At the transition-state theory on rev-vdW-DF2//r²SCAN+rVV10 level, the reaction N-H* + Ru(cymene)(chd) → N-Ru(chd)(cymene·H)* (Ru(cymene)(chd) = (1,3-cyclohexadiene)(p-cymene)ruthenium) on AlN(0001), with NH2 on three in four of the top Al atoms and NH3 on the rest (1.00 nm² cell, gas at 10 Pa) (remark: this method missed its lab check on sticking probabilities; a lower path may exist; crowded by its periodic images; the path runs on past a lower product; the polar slab has an unscreened field; the product can fall back, so it assumes a further step that takes 1 s; with estimated vibrations) shows a log10 of the site-normalized net reaction rate in s⁻¹ at 150 °C, with competing channels neglected of -33.9, a log10 of the site-normalized net reaction rate in s⁻¹ at 250 °C, with competing channels neglected of -30.4, a log10 of the site-normalized net reaction rate in s⁻¹ at 350 °C, with competing channels neglected of -28.0 and a log10 of the site-normalized net reaction rate in s⁻¹ at 450 °C, with competing channels neglected of -26.3.
At the transition-state theory on optB88-vdW//r²SCAN+rVV10 level, the reaction RuO4 → RuO3* + O* at a full inhibitor layer of (dimethylamino)dimethyl(octyl)silane (bound by SiMe2(nOct)(NMe2) → SiC12H28N* + ½ H2; 1.3 per nm²) on clean (111) facet of Cu (1.48 nm² cell, gas at 10 Pa) (remark: not checked against measurements; the product can fall back, so it assumes a further step that takes 1 s; with estimated vibrations) shows a log10 of the site-normalized net reaction rate in s⁻¹ at 150 °C, with competing channels neglected of -9.6, a log10 of the site-normalized net reaction rate in s⁻¹ at 250 °C, with competing channels neglected of -7.7 and a log10 of the site-normalized net reaction rate in s⁻¹ at 350 °C, with competing channels neglected of -6.3.
According to HSE06 ΔSCF on r²SCAN+rVV10 geometries, a surface O atom (bonded to 2 Si, and to Al of the adsorbate; 1.5 Å below the adsorbate-free surface's top heavy atom) beside intact adsorbed AlMe2Cl on α-cristobalite SiO2(101) slab with 4.9 Si-bound CH3 per nm² of surface (coverage 0.61 per nm²) (remark: its lab check passed, but had no case like this) has an O 1s core-level binding energy (CLBE, from the surface's pre-adsorption vacuum level, aligned to one measured peak) of 537.79 eV and a ΔEB(O 1s) relative to the substrate line of 1.04 eV.
At the HSE06 ΔSCF level, a Si atom (bonded to 2 Si at 2.39 to 2.45 Å and 1 Ge at 2.46 Å; 0.0 Å from the defect's centre; 0.1 Å into the Si0.75Ge0.25 from the Si0.75Ge0.25/SiO2 interface at the channel's upper face) at a Si dangling bond (backed by two Si and one Ge) (charge -1; 0.1 Å into the Si0.75Ge0.25 from the Si0.75Ge0.25/SiO2 interface at the channel's upper face) in a stack of HfO2/SiO2/Si0.75Ge0.25(001) (channel strained to Si) (remark: atoms' shifts narrowly missed their lab check; one small model of the interface; the alloy is an ordered stand-in; the frozen core made Si's shifts 12% too large in test molecules) shows a Si 2p binding energy shift referenced to the average in the interior of defect-free Si0.75Ge0.25 of -1.17 eV.
At the rev-vdW-DF2 level, SiCl2OCH(CH3)2 adsorbed on Si/Ti-terminated C54-TiSi2(131) (axes a < b < c) (remark: some starts fell apart, so it may be short-lived) shows a longest Si-Cl bond length in the adsorbate of 2.42 Å.
At the r²SCAN+rVV10 level, the band of the scissor of NH2 bonded to Si (4 modes per cell) at the reacting site before the step N-H* + SiMe3(NMe2) → N-SiMe2(NMe2)* + CH4 on (0001) face of beta-Si3N4 carrying 6.0 NH2 sites and 6.0 NH sites per nm² (1.5 nm² cell) (remark: such values missed their lab check in r2SCAN+rVV10) shows a harmonic vibrational frequency of the band's lowest mode of 1524 cm-1, a highest harmonic frequency in the band of 1532 cm-1, a harmonic IR band position for out-of-plane polarization of 1532 cm-1 and an ω_harm (E ∥ surface) of 1526 cm-1.
At the LAK on r²SCAN geometries level, an In atom (bonded to 5 O; 3.45 Å from the defect) at an O vacancy (charge 0; the missing O was bonded to 1 Ga and 2 Zn; nearest metals Zn at 1.6 Å, Ga at 1.7 Å, Zn at 1.8 Å, Zn at 2.7 Å and Zn at 3.3 Å) in amorphous InGaZnO4 (remark: such values missed their lab check, which had only other elements; a learned potential made the glass) shows a C_Q(¹¹⁵In) of -154 MHz.
At the RPBE//r²SCAN+rVV10 level, the removal of one surface atom as H2O(g) on initially bare bixbyite In2O3(111), after adsorbing 3.4 HF per nm² (1.78 nm² cell) (remark: not checked against measurements; a rebuilt layer, which a real surface needn't reach; an upper bound) shows an energy required for removal at the least strongly held site found, any ligands being taken from the surface of 0.69 eV.
At the HSE06//r²SCAN+rVV10 level, initially bare wurtzite ZnO(10-10) after substituting 2 Cl for each of 4.5 O per nm² (1.34 nm² cell) (remark: a rebuilt layer, which a real surface needn't reach) shows a vacuum level shift relative to the unmodified surface, referenced to the electrostatic potential deep in the slab of 0.81 eV.
According to PBEsol on r²SCAN geometries, dissolved Cu in WSi2 (I4/mmm) (rich limits set by the pure elements or spontaneous vacancies, ignoring other compounds) (remark: the same calculation in r2SCAN missed its lab check; may not be converged with the cell's size; this route is in doubt) has an equilibrium activation energy Q for diffusion via W vacancies in the W-rich limit, measured from its lowest-energy site of 12.02 eV, an equilibrium activation energy for diffusion by the Si vacancy mechanism, relative to its most stable site (W-rich limit) of 2.72 eV, an equilibrium activation energy for diffusion by the W vacancy mechanism, relative to its most stable site (Si-rich limit) of 8.67 eV and an equilibrium activation energy Q for diffusion via Si vacancies in the Si-rich limit, measured from its lowest-energy site of 3.39 eV.
At the r²SCAN+rVV10 + harmonic transition-state theory on rescaled rev-vdW-DF2 geometries and vibrations level, B diffusing outward at the Ru(0001) surface (1.7 B atoms/nm², from its most stable site up to 2.15 Å deep to that on the surface) (remark: not checked against measurements) shows a decadic logarithm of the 200 °C rate coefficient in s⁻¹ of 0.9, a decadic logarithm of the 300 °C rate coefficient in s⁻¹ of 3.0 and a decadic logarithm of the 400 °C rate coefficient in s⁻¹ of 4.5.
According to RPBE//rev-vdW-DF2, the (111) surface plane of HfSi (hafnium monosilicide) (Pnma, No. 62) (outer planes as cut: Si/Si/Hf/Si at depths of 0.0/0.4/1.0/1.2 Å, axes: 6.9 × 3.8 × 5.2 Å) (remark: not checked against measurements) has a surface formation energy (at mid-range chemical potentials) of 1.58 J m-2.
According to HSE06 (relaxed in HSE06) + transition-state theory with r²SCAN prefactors, V_O in a-In-Ga-O (In:Ga = 1:5) (180-atom sample no. 8) (remark: a learned potential made the glass; not checked against measurements) has an Arrhenius Ea of defect diffusivity D, charge +2, 100–400 °C of 1.49 eV and a log10 of the diffusion prefactor in cm²/s (charge +2, 100 to 400 °C) of -1.4.
According to PBEsol + Boltzmann transport with a constant mean free path, Hf3Ni2Si3 (Cmcm, No. 63) (r2SCAN structure, axes a < b < c) (remark: the same calculation in r2SCAN missed its lab check) has a Hall carrier density at 295 K from the absolute value of the average Hall coefficient of 2.63 ×10²² cm⁻³ and a Hall mobility per nanometre of carrier mean free path (T = 295 K) of 1.29 cm²/(V s).
According to HSE06 on r²SCAN geometries, an O vacancy (charge +1; the missing O was bonded to 4 In; nearest metals In at 1.9 Å, In at 2.2 Å, In at 2.3 Å, In at 2.4 Å and Ga at 3.4 Å) in a-In–Ga–Zn–O with cation ratio In:Ga:Zn = 3:1:2 (remark: not checked against measurements; a learned potential made the glass; it may ionize in a larger cell) has an rms EPR linewidth ΔB_rms (whole pattern, In, Ga and H hyperfine structure) of 295.2 mT, a residual In, Ga and H hyperfine-induced ESR width without the dominant nucleus (SD of the full spectrum about its centre) of 40.5 mT and a normalized participation ratio of the spin density (~170-atom cell) of 0.045.
According to ωB97M-V without VV10//ωB97X-D3(BJ), gaseous FeF (name: iron monofluoride) (remark: not checked against measurements; a ground state's spin is unsure) has a mean static electronic polarisability of 6.42 Å^3.
According to PBE0-D3(BJ)//ωB97X-D3(BJ), gaseous Zr(NEtMe)3 (name: tris(ethylmethylamido)zirconium) (remark: not checked against measurements; more diffuse functions might bind the anion more) has an electron affinity E(optimized neutral) − E(optimized anion) of 0.07 eV and an anion vertical electron detachment energy (VEDE) of 0.08 eV.
At the LDA level, antipolar o-Hf0.5Zr0.5O2 (Pbca) with Ge substituted at 18.8% of the cation sites (stress-free, one quasi-random Hf13Zr13Ge6O64 cell) (remark: not checked against measurements) shows a minimum pseudocubic lattice parameter of 4.944 Å, an intermediate pseudo-cubic cell parameter of 5.004 Å and a longest pseudocubic lattice constant of 5.111 Å.
According to rev-vdW-DF2, C6H6 adsorbed on the (110) facet of Al3Ti with Al as the terminating layer has a largest C-C bond length inside the adsorbate of 1.40 Å.
At the r²SCAN on r²SCAN+rVV10 geometries level, the reaction Si-N + NH3 → Si-NH2 + H-N of one molecule with one Si-N bond in a-SiN:H with 20 at.% H (Si44N62H26 model) (at one 1.79 Å bond picked for a low transition state and for a low product, with the attacked Si bonded to 1 H and 3 N, and the leaving N to 1 H and 2 Si at angles of 109° and 136° to the bond) (remark: not checked against measurements; the glass is a bond-switching model; includes a lasting rearrangement of the glass) shows an insertion energy of the intact molecule from the gas phase to a site beside the bond in the empty glass of -0.22 eV.
According to r²SCAN, Cl substituting for Si at the coincidence interface of tetragonal MoSi2(110) with Si-terminated 3C-SiC(111) (substituting for Si 0.7 Å from the interface plane, one solute atom per 0.71 nm², matched at 4:9 surface cells, rotated by 0.1°, SiC strained by -2% and -2.3%) (remark: not checked against measurements; an idealized interface, with no sites tried inside the SiC) has a solute segregation energy, referenced to a substitutional site in bulk MoSi2 (negative values favour segregation) of -1.89 eV.
At the optB88-vdW//rev-vdW-DF2 level, Al(CH3)2* + MoO2Br2* → Al(CH3)2Br* + MoO2Br* on Mo(111) (remark: this method puts whole depositions too far uphill) shows an energy of reaction with all species adsorbed separately of -0.39 eV.
According to harmonic transition-state theory on rev-vdW-DF2, Rh(CH3C(O)CHC(CH2)O)(acac)* → Rh(acac)* + CH3C(O)CHC(CH2)O* on the Rh(111) surface (acac: acetylacetonate) (remark: this method missed its lab check on barriers; DFT didn't follow the whole path) has a log10(kf/s⁻¹) at 200 °C of 0.3, a log10(kf/s⁻¹) at 300 °C of 2.7, a log10(kf/s⁻¹) at 400 °C of 4.3 and a log10(k_rev/s⁻¹) at 300 °C, per site at unit coverages of 8.4.
According to PBEsol ΔSCF on r²SCAN+rVV10 geometries, an O atom (in Cl2HMoO2; bonded to Mo, and to 2 Si of the surface) of reacted MoO2Cl2 (split into Cl2MoO (on H and Si) and O (on Si)) on H-terminated Si(111) (one H per top-layer Si atom) (coverage 0.87 per nm²) (remark: its lab check passed, but had no case like this; other products may be lower) has an O 1s core-level binding energy (CLBE, from the surface's pre-adsorption vacuum level, aligned to one measured peak) of 536.62 eV.